Computed values

Q: What does TPSS give for CaYCuAg (F-43m) (on the lattice of CaYAuAg)?
A: The density of states within about 0.2 eV of the Fermi level is 0.764 states/eV per atom and the mean Fermi velocity is 5.129 10⁵ m/s.

Task: estimate the DFT (PBEsol) result for hexagonal RbLiSe (P-6m2).
Answer: lowest optical phonon at the zone centre (negative if imaginary) 83.28 cm⁻¹, mean lattice thermal conductivity at 300 K 2.233 W/(m K), lattice thermal conductivity across the c axis at 300 K 2.532 W/(m K), lattice thermal conductivity along the c axis at 300 K 1.636 W/(m K), mean lattice thermal conductivity at 300 K with a single isotope of each element 2.317 W/(m K) and mean electronic relative permittivity 4.013

Q: What does DFT (PBEsol) give for orthorhombic Sc2YN3 (Immm) (remark: without LO-TO splitting)?
A: The highest zone-center phonon is 547 cm⁻¹.

Task: estimate the DFT (PBEsol) result for rhombohedral BaHfS3 (R-3c).
Answer: formation energy -1.91 eV per atom

Q: What does DFT (PBEsol) give for rhombohedral B5PAs3Sb (R3m)?
A: The lowest optical phonon at the zone centre (negative if imaginary) is 82.41 cm⁻¹, the mean electronic relative permittivity is 10.17 and the long-wavelength refractive index (mean over directions) is 3.189.

Task: estimate the DFT (PBEsol) result for cubic YZrPtPd (F-43m).
Answer: density of states within about 0.2 eV of the Fermi level 0.799 states/eV per atom and mean Fermi velocity 4.426 10⁵ m/s

Q: What does DFT (PBEsol) give for orthorhombic TiSn3O8 (C222)?
A: The calculated band gap is 2.61 eV.

Task: estimate the MACE-MPA-0 (machine-learned potential) result for monoclinic Al4PAsSb2 (Cm).
Answer: formation energy -0.31 eV per atom